## RuH(PF3)3* fragmentation step giving RuH(PF3)2* + PF3* on a RuAl(110) slab with an Al/Ru mixed termination
harmonic transition-state theory on rev-vdW-DF2 results
remark: this method missed its lab check on barriers; an earlier saddle may be higher
log10 k_fwd (s⁻¹) at 200 °C: 9.3
log10 k_fwd (s⁻¹) at 300 °C: 9.8
log10 k_fwd (s⁻¹) at 400 °C: 10.2
lg(k_rev/s⁻¹) at 300 °C, site-normalised, unit coverages: 5.1

## first intermediate of Si-Si bond rupture in the silicon model cluster Si(SiH3)(OH)2-SiH3 by HF2⁻ in water, 4 further explicit waters, etchant at 1 mol/L, associative path; at this point: adduct
B3LYP-D4/C-PCM results
d(Si–Si) for the bond to the leaving group: 2.357 Å
new Si–F bond length: 1.756 Å
entering group–reaction centre–leaving group bond angle: 90 °

## the gas-phase ligand exchange CrO2Cl2 + SiH3N(CH3)2 → CrO2(N(CH3)2)Cl + SiH3Cl
ωB97M-V//ωB97X-D3(BJ) results
remark: not checked against measurements
enthalpy of the singlet transition state relative to the separated reactants at 298 K: 24.8 kJ mol⁻¹

## complex of Hf(N(CH3)2)3(OOH) with HN(CH3)2 formed in the gas-phase protolysis of Hf(N(CH3)2)4 by H2O2, multiplicity = 1
ωB97X-D3(BJ) results
Hf-N internuclear distance for the bond broken in going from reactants to products: 2.47 Å
hafnium-nitrogen bond order from Mayer analysis for the bond that the reaction breaks: 0.30
H-O internuclear distance for the bond broken in going from reactants to products: 2.91 Å
hydrogen-oxygen bond order from Mayer analysis for the bond that the reaction breaks: 0.00
Hf–O distance (bond formed in the reaction): 2.08 Å
Mayer bond order of the Hf–O bond formed in the reaction: 1.10

## fluorinated monoclinic HfO2(-111) surface at a F coverage of 18.3 nm⁻², reaction Hf(NMe2)* + F* + Ga(NMe2)3(g) → Hf(NMe2)2* + GaF(NMe2)2(g) at a top Hf atom (originally bonded to 6 F; already out on the surface, 6.3 Å from its lattice site), surface: rebuilt, cell area: 1.31 nm²
HSE06-D3(BJ)//r²SCAN+rVV10 results
remark: not checked against measurements; includes a rearrangement of the surface; the surface has many rebuilt forms, and lower ones may exist; the surface is metastable, as it has a lower form
reaction energy ΔE for taking up the ligand: 0.25 eV

## SiO2(101) (α-cristobalite, single SiOH: 4.9 nm⁻²), C atom (in C9H17N2O3Zr; bonded to 3 H and N; one of 4 alike) of the adsorbed product of the step O-Zr(C5H5)(NMe2)2* + O3 → O-Zr(NMe2)2(C5H5O3)* (earlier: ZrCp(NMe2)3 binds at O-H and loses NMe2 as HNMe2), adsorbed at an areal density of 0.61/nm²
r²SCAN on r²SCAN+rVV10 geometries results
remark: the product may have lower forms
ground-state partial charge on C from Bader analysis: 0.27 e
final-state Bader charge of C, including the core-hole charge: -0.76 e
number of electrons gained by the adsorbate on core-hole formation from Bader analysis, which overestimates the charge transfer: 0.08
range (max − min) of C 1s shifts over like atoms in the initial-state approximation: 0.29 eV

## 4H-carborundum, C–C defect pair (C_{i}–C_{i}), total spin moment of 1 μB in the +1 charge state and 0 μB in the 0 charge state
HISS results
remark: such values missed their lab check
vertical emission energy for radiative capture of an electron by the defect in charge state +1: 2.22 eV
vertical optical transition energy for electron ionization at q = 0: 3.33 eV
vertical PL energy, valence band hole captured by the defect at q = 0: 0.35 eV
vertical absorption energy for exciting a valence band electron to the defect at charge +1: 1.46 eV

## SiH2Cl2 on a GaN(0001) slab with 75% as many Cl as top Ga atoms, undissociated, 0.95 molecules/nm²
r²SCAN+rVV10 results
remark: the slab has an unscreened polarization field
surface deformation energy: 0.00 eV
molecular deformation energy on adsorption: 0.00 eV
adsorbate-slab interaction energy, excluding deformation energies: -0.29 eV
dispersion component of the adsorption energy from the nonlocal correlation functional: -0.21 eV
ΔE_ZPE on adsorption: 0.01 eV
harmonic wavenumber of the highest-frequency adsorbate mode: 2280 1/cm

## second transition state in the aqueous cleavage of the Si-Cl bond of Si(SiH3)3-Cl (a cluster model of silicon after a halogen's etch) by HF, 2 further explicit waters, etchant at 1 mol/L, associative path; at this point: Si-Cl breaks and H transfer
B3LYP-D4/C-PCM results
Si(central)–Cl(leaving) bond length: 3.133 Å
unsigned wavenumber of the imaginary mode: 83 1/cm

## amorphous oxide with a metal composition of In:Ga:Zn = 2:1:2, O atom (bonded to 1 In and 2 Zn; 3.87 Å from the defect) at an O vacancy (charge +2; the missing O was bonded to 1 In, 1 Ga and 1 Zn; nearest metals Ga at 1.9 Å, Zn at 2.0 Å, In at 2.6 Å, Ga at 3.3 Å and Ga at 3.3 Å)
r2SCAN results
remark: such values missed their lab check; a learned potential made the glass; includes a lasting rearrangement of the glass
¹⁷O quadrupole coupling C_Q (eQV_zz/h): 5.77 MHz
quadrupolar asymmetry: 0.34

## clean Mo(110), band of the symmetric Mo-O stretch of O bonded to C and two Mo (2 modes per cell) at the reacting site after the step Ru(dmbd)(CO)3 → Ru(dmbd)(CO)2* + CO* (dmbd = 2,3-dimethylbutadiene), cell area 1.1 nm²
rev-vdW-DF2 results
remark: the product may have lower forms
average bond length for the stretching mode: 2.196 Å

## sapphire (aluminum(III) oxide), Y–Y defect pair (Y_{Al}–Y_{Al}), charge -1, spin 1/2, about C1 symmetry, nucleus: Al with 6 O at 1.81 to 1.99 Å, 4.73 Å from the atom with the most spin
PBEsol on HSE06 geometries results
²⁷Al quadrupolar coupling constant: -4.58 MHz
spin density integrated over the atom's Voronoi cell: 0.010 electrons

## the reaction SiBrCl3* → SiBrCl2* + Cl* on Si-terminated HfSi(210) (axes b < c < a)
harmonic transition-state theory on r²SCAN+rVV10//rev-vdW-DF2 results
remark: the same calculation in rev-vdW-DF2 missed its lab check on barriers
log10 k_fwd (s⁻¹) at 200 °C: 7.8
log10 k_fwd (s⁻¹) at 300 °C: 8.6
log10 k_fwd (s⁻¹) at 400 °C: 9.1
lg(k_rev/s⁻¹) at 300 °C, site-normalised, unit coverages: -11.1
log10 γ at 300 °C, γ = reaction probability per gas-surface collision: -1.6

## near-interfacial C_i defect in an a-HfO2/a-InGaZn4O7 stack, 4.3 Å into the amorphous HfO2 from interface 1, bonded to 3 O at charge +4, bonded to 1 Hf + 2 O at charge +2, Fermi level at the VBM of amorphous InGaZn4O7, against graphite
HISS results
remark: one site in one model; includes a wider rearrangement of the stack; not converged with the cell's size; not checked against measurements
ΔHf (q = +4): -11.52 eV
ΔHf (q = +3): -6.87 eV

## polar orthorhombic (Pca21) ZrO2 with Nd on 6.25% of the cation sites and compensating vacancies on 1.56% of the O sites, (111) film at +2% biaxial strain, one quasi-random Zr30Nd2O63 cell, single domain, axis 1 the long one and 3 along the polarization as counted from fluorite
PBEsol results
remark: not checked against measurements
stiffness coefficient C44: 69 GPa
stiffness coefficient C55: 50 GPa
stiffness coefficient C66: 81 GPa

## gaseous SiMe2(OMe), name: methoxodimethylsilicon
binary-encounter-Bethe (BEB) theory on Hartree-Fock orbitals with an ωB97M-V threshold results
remark: this method missed its lab check
maximum total ionisation cross section by electron impact: 13.3 Å²